Task: estimate the r²SCAN result for monoclinic CsCd(SCN)₃ (P2₁/c, monoclinic).
Answer: principal component of the electric field gradient at the cesium site 2.88 ×10²¹ V/m², asymmetry parameter η of the Cs EFG tensor 0.65, modulus of the cesium nuclear quadrupole coupling e²Qq/h 0.239 MHz and highest Cs NQR frequency 0.049 MHz

Q: What does r2SCAN+rVV10 give for triclinic C₁₀H₁₁AuIN₃ (P-1, triclinic)?
A: The principal component of the electric field gradient at the iodine site is 53.1 ×10²¹ V/m², the asymmetry parameter η of the I EFG tensor is 0.10, the modulus of the iodine nuclear quadrupole coupling e²Qq/h is 883 MHz and the highest I NQR frequency is 264 MHz.

Q: What does r²SCAN give for monoclinic Sc₄FePt (C2/c, monoclinic)?
A: The principal component of the electric field gradient at the iron site is -4.26 ×10²¹ V/m² and the asymmetry parameter η of the Fe EFG tensor is 0.10.

Task: estimate the r²SCAN result for hexagonal HoAgSn (P6₃mc, hexagonal).
Answer: principal component of the electric field gradient at the silver site 1.18 ×10²¹ V/m², asymmetry parameter η of the Ag EFG tensor 0.00, principal component of the electric field gradient at the tin site 5.85 ×10²¹ V/m² and asymmetry parameter η of the Sn EFG tensor 0.00

Task: estimate the r²SCAN result for monoclinic LaGa₄Am₃O₁₂ (Pm, monoclinic).
Answer: principal component of the electric field gradient at the lanthanum site 14.8 ×10²¹ V/m², asymmetry parameter η of the La EFG tensor 0.59, modulus of the lanthanum nuclear quadrupole coupling e²Qq/h 73.5 MHz and highest La NQR frequency 15.2 MHz

Task: estimate the r2SCAN+rVV10 result for monoclinic Rb₃Ac₂UTe₆ (C2/m, monoclinic).
Answer: principal component of the electric field gradient at the actinium site 5.54 ×10²¹ V/m² and asymmetry parameter η of the Ac EFG tensor 0.02

Task: estimate the r²SCAN result for orthorhombic Ca₂In (Pnma, orthorhombic).
Answer: principal component of the electric field gradient at the indium site 12.1 ×10²¹ V/m², asymmetry parameter η of the In EFG tensor 0.73, modulus of the indium nuclear quadrupole coupling e²Qq/h 226 MHz and highest In NQR frequency 36.0 MHz

Task: estimate the r2SCAN+U result for monoclinic Pb(VO)₂(PO₄)₂ (P2₁/c, monoclinic).
Answer: principal component of the electric field gradient at the lead site -9.08 ×10²¹ V/m² and asymmetry parameter η of the Pb EFG tensor 0.93